GaAl<sub>3</sub>B<sub>2</sub>P<sub>6</sub> in C2, monoclinic, neutral interstitial Cu atom (Cu<sub>i</sub>), 36-atom cell, chemical potentials of the pure elements | HSE06 (remark: doubtful: it includes the strain energy of another functional's geometry) | E<sub>f</sub> 2.28 eV